Computed values

Crystal  System  Method  Remark  Result
bare (111)-oriented iridium surface  adsorbed atomic Br, adsorbed at a surface density of 0.98 × 10¹⁴ per cm²  r2SCAN on r2SCAN+rVV10 geometries  -  surface work function in the presence of the adsorbate 5.29 eV
Si(100)-(2×1) with two H atoms per dimer, one at each end  C atom (in C2H6Al; bonded to 3 H and Al; one of 2 alike) of reacted AlHMe2 (inserted into a surface Si-Si bond), adsorbed at a surface density of 0.85 × 10¹⁴ per cm²  PBEsol ΔSCF on r2SCAN+rVV10 geometries  its lab check passed, but had no case like this; other products may be lower  C 1s binding energy (referenced to the vacuum level of the adsorbate-free surface, calibrated to one measured line) 288.09 eV
amorphous In-Ga-Zn oxide (In:Ga:Zn = 2:2:1)  In atom (bonded to 5 O; 3.88 Å from the defect) at interstitial H (charge +1; as a hydroxyl; nearest metals In at 2.6 Å, In at 2.8 Å, In at 2.9 Å, In at 3.0 Å and Ga at 3.1 Å)  r²SCAN  not checked against measurements; a learned potential made the glass; without the cell's charged background, about 0.2 eV higher per unit of positive charge; with the core hole its sign may differ  initial-state In 1s core-level shift (CLS) from the mean In binding energy in the defect-free film 0.17 eV; ΔE_B(In 1s, initial state) with respect to the same site in the defect-free cell 0.06 eV
reaction SiICH₂CHCH₂* → CH₂CHCH₂* + SiI* on Si-terminated IrSi(011) (axes b < a < c)  -  optB88-vdW//rev-vdW-DF2  the same calculation in rev-vdW-DF2 missed its lab check  E_a from the adsorbed reactant 0.92 eV
reaction TaClBr(g) + e⁻ → TaCl⁺(g) + Br⁻(g) + e⁻  -  CCSD(T)//ωB97X-D3(BJ)  not checked against measurements; a ground state's spin is unsure  0 K thermochemical threshold energy 8.62 eV
Mo(110), with half a layer of O in threefold hollows (2×1)  surface Mo atom (bonded to O, H and 10 Mo; 1.2 Å below the adsorbate-free surface's top heavy atom; one of 2 alike) beside reacted SiH3(NiPr2) (split into C6H16NSi (on O) and H (on Mo)), coverage 0.89 per nm²  r2SCAN+rVV10  other products may be lower  d_Mo-O 2.05 Å; d_Mo-H 2.14 Å; d_min(Mo–Mo) 2.60 Å; longest Mo–Mo bond 3.21 Å
reaction Al(CH3)(Cp)* → Al(CH3)* + (Cp)* on Al-terminated θ-CuAl2(001)  -  r2SCAN+rVV10//rev-vdW-DF2  this method puts whole depositions too far uphill; a bond is so stretched that an adsorbate may be little more than its pieces  reaction energy with each species adsorbed separately -0.20 eV
reaction 2 MoOCl4(g) + 7 SiH2I2(g) → MoSi2(s) + MoO2Cl2(g) + 3/2 SiCl4(g) + 7/2 SiI4(g) + 7 H2(g)  -  ωB97M-V with measured sublimation enthalpies and rev-vdW-DF2's formation energy of the solid  this method missed its lab check  ΔH_298K for the reaction -7.66 eV